First-principles data

Formula	Symmetry	Case	Functional	out-of-plane strain normal to (0001) [%]
VIrCo	P63/mmc	-0.75% biaxial strain in the (0001) plane	DFT (r2SCAN)	0.434
LuInSe2	R3m	+0.5% biaxial strain in the (0001) plane	hybrid DFT (HSE06)	-0.287
InGa₂BP₄	R3m, #160	-0.5% biaxial strain in the (0001) plane	DFT (r2SCAN)	0.209
Cu₂MoBr₆	R3̄, #148	+1.2% biaxial strain in the (0001) plane	r²SCAN+D3(BJ)	-0.547
D019 WCo₃	-	-3% biaxial strain in the (0001) plane	DFT (r2SCAN)	1.802
AgAlS₂ (silver aluminum sulfide)	R3̄m, #166	-1% biaxial strain in the (0001) plane	DFT (r2SCAN)	0.265
HfSnPtSe6	R3	-2.4% biaxial strain in the (0001) plane	r²SCAN+D3(BJ)	2.255
TaWS2Se2	P3m1	+2% biaxial strain in the (0001) plane	r²SCAN+D3(BJ)	-0.636
VN2S6	R3	+0.75% biaxial strain in the (0001) plane	r²SCAN+D3(BJ)	-0.171
NaHf₂N₃	P3̄m1, #164	+0.5% biaxial strain in the (0001) plane	hybrid DFT (HSE06)	-0.167
LiBiS₂	R3̄m, #166	-0.75% biaxial strain in the (0001) plane	DFT (r2SCAN)	0.502
CdSn₂Se₂Te	P3m1, #156	-1.5% biaxial strain in the (0001) plane	DFT (r2SCAN)	1.953
MgCdZn3S5	R3m	-1% biaxial strain in the (0001) plane	DFT (r2SCAN)	0.681
In3GaSe4	R3m	-1.5% biaxial strain in the (0001) plane	r²SCAN+D3(BJ)	1.027
CaZn2P2	P-3m1	-1.5% biaxial strain in the (0001) plane	DFT (PBEsol)	0.844
Pt2Cu3	R-3m	-2.4% biaxial strain in the (0001) plane	DFT (r2SCAN)	2.138